Simulation summary

| Formula | Symmetry | System | Method | Remark | Result |
|---|---|---|---|---|---|
| K2Bi3Pb | R-3m | - | vdW-DF-cx | - | average volume per atom 35.7 Å³ per atom |
| ZrTiSi4 | Pm | - | r2SCAN | - | unit-cell parameter a 3.606 Å; lattice parameter b 3.611 Å; lattice parameter c 7.366 Å; crystallographic density D$_x$ 4.490 g cm⁻³; mean distance to the closest neighbouring atom 2.530 Å; average nearest-neighbor distance around Zr (CN = 10) 2.807 Å |
| HfSnS4 | P-3m1 | V substituting for Sn, 1 in 4 | r²SCAN+D3(BJ) | - | net spin magnetic moment per cell 1.002 μB; maximum atom-resolved spin moment 1.071 μB |
| PtSSe | - | bismuth incorporated on the selenium sublattice (BiSe) in a sheet, 1-in-12 replacement | PBE | doubtful | work function 5.07 eV |
| cubic chromium vanadium oxide (Cr$_2$VO$_4$) | Fd$\bar{3}$m | neutral missing oxygen atom (Va$_{\mathrm{O}}$), 28-atom host supercell, chemical potentials taken from the elemental phases | PBEsol | - | formation energy 5.11 eV |
| intermetallic IrAl | - | (110)-cut slab, with a thickness of about 11 Å | PBE | - | DOS within ~0.2 eV of E$_F$ 0.323 states/eV per atom |
| α-Mn$_3$O$_4$ | - | iron incorporated on the manganese sublattice (FeMn) (site 1 of 2), 1-in-12 replacement | PBEsol | - | ΔE$_{sub}$ 0.72 eV |
| tetragonal intermetallic Lu$_2$Pd$_2$In | P4/mbm | (100) facet, d$_{slab}$ = 11.4 Å | optB88-vdW | - | work function 3.16 eV |
| Ge3Si2C | Cm | neutral Si vacancy (next to 1 C), 36-atom cell, from the pure elements | PBEsol | - | formation energy 2.20 eV |
| monoclinic ordered K$_2$Sn$_{0.25}$Si$_{0.75}$O$_3$ | Pm | - | SevenNet-0+D3(BJ) (machine-learned potential) | - | average volume per atom 14.9 Å³ per atom |
| orthorhombic titanium niobium oxide (TiNbO$_4$) | Cmmm | (100) facet, d$_{slab}$ = 13.2 Å | r2SCAN | - | DOS within ~0.2 eV of E$_F$ 0.433 states/eV per atom |
| hexagonal WNbS$_2$Te$_2$ | P$\bar{6}$m2 | neutral antisite sulfur on the tellurium sublattice (STe), 24-atom host supercell, chemical potentials taken from the elemental phases | rev-vdW-DF2 | doubtful: it includes the strain energy of another functional's geometry | formation energy -1.93 eV |